DFT results

[LDA on r2SCAN+rVV10 geometries] 180° polarization domain wall on (10-10) in wurtzite-structure Al₀.₅₇₄Zn₀.₂₁₃Ti₀.₂₁₃N, zigzag IDB*, single disorder realization, 216 sites (remark: not checked against measurements; the path didn't fully converge): mean energy barrier for one-step propagation of a planar domain wall = 306 mJ/m²
[HSE06 on r2SCAN+rVV10 geometries] the 180° domain wall on (010) in polar orthorhombic (Pca21) Hf0.964La0.018Ta0.018O2, with the tetragonal pattern reversed and the polar layers in register, which is locally Pbca, one random arrangement of 168 sites (remark: not checked against measurements; its three steps pass no La): mean barrier for the wall to move one step, held flat (with oxygen crossing the cation plane) = 318 mJ/m²
[r2SCAN on r2SCAN+rVV10 geometries] 180° polarization domain wall on (10-10) in wurtzite-structure Al₀.₅₇₄Mg₀.₂₁₃Zr₀.₂₁₃N, zigzag IDB*, single disorder realization, 216 sites (remark: not checked against measurements; the path didn't fully converge): mean energy barrier for one-step propagation of a planar domain wall = 229 mJ/m²